DFT results

| crystal | space group | method | remark | result |
|---|---|---|---|---|
| Ta₂AlO₆ | P4₂/mnm | r2SCAN | - | atomic volume 11 Å^3/atom |
| Ga₂MgSiN₄ | Pmn2₁ | r²SCAN+rVV10 | - | shear modulus 112 GPa; Young's modulus E 282 GPa |
| VZrC₂(101̄2) | P6₃/mmc | r2SCAN | - | work function Φ 3.8 eV |
| Zn₂CuNi₁₂V(221) | P4/mmm | r2SCAN | - | work function Φ 4.9 eV |
| Co₂Ta₃Si(311) | Fd3̄m | r2SCAN | - | surface energy per unit area 2.9 J m-2 |
| HgHfO3 | P21/m | HSE06 | - | magnetization M 0.0 μ_B/atom |
| Al₃Ho(101̄1) | P6₃/mmc | r2SCAN | - | work function Φ 4.0 eV |
| Sc3Hf2Ge3 | P63/mcm | r2SCAN | - | atomic volume 20 Å^3/atom |
| Pb₂CaO₂Br₂ | C2/m | r²SCAN+rVV10 | - | magnetization M 0.0 μ_B/atom |
| Cr₇GdN₁₆ | P6̄m2 | r²SCANh | the magnetic order is undecided | magnetization M 0.2 μ_B/atom |
| GaZnCuSrS₄ | Cc | r2SCAN | - | atomic volume 21 Å^3/atom |
| Ga₃Y₁₂O₅ | Ia3̄d | r2SCAN | - | bulk modulus K 75 GPa |